Simulation summary

At the PBEsol level, HfNbTi₂Si₄ (space group No. 47) (at 5 GPa) shows an electronic density of states near the Fermi level (within about 0.2 eV) of 0.550 states/eV per atom. According to PET-OMat-S (machine-learned potential), Fe5Co3Mn2 (space group P4/mmm) has a ΔE_f of 0.01 eV/atom. As measured, unstrained SiO2 (amorphous, fused quartz glass) has a density of 2.2 g/cm³ (293 K). At the PBEsol level, SiO₂ (space group No. 141) (+4.5% biaxial strain parallel to (100)) shows a unit-cell parameter c of 8.852 Å, a mass density of 3.606 g/cm^3, a mean nearest-neighbor separation of 1.764 Å, a d_min(Si–first shell) of 1.763 Å, a largest Si–ligand distance in the first coordination shell of 1.869 Å and an ε_zz (z normal to the (100) plane) of -2.370 %. At the rev-vdW-DF2 level, a two-dimensional crystal of ordered Sn₀.₅Ge₀.₅S₀.₂₅Se₀.₇₅ (biaxial strain ε_∥ = +0.5%) (remark: doubtful) shows an electron affinity (EA) of 3.43 eV. According to vdW-DF-cx, a two-dimensional crystal of ordered W₀.₅Mo₀.₅STe (biaxial strain ε_∥ = +2%) has a theoretical E_gap of 0.97 eV. According to LAK, PbSi₂ (space group No. 156) has an atomic volume of 27.2 A^3/atom. At the r2SCAN level, Ag₃In₃GaSb (space group No. 6) shows a mass density of 7.771 g/cm^3, a mean nearest-neighbor separation of 2.795 Å, a cell parameter a of 5.676 Å, a unit-cell parameter b of 4.391 Å, a unit-cell parameter c of 7.371 Å and a lattice angle β of the conventional cell of 91.36 deg. At the PBEsol level, W3Mo3B2P2 (space group Amm2) (-2% biaxial strain in the (001) plane) shows an electronic density of states near the Fermi level (within about 0.2 eV) of 0.545 states/eV per atom, a strain-induced change in total energy of 13.95 meV/atom and an average in-plane stress (tensile positive) of -8.767 GPa.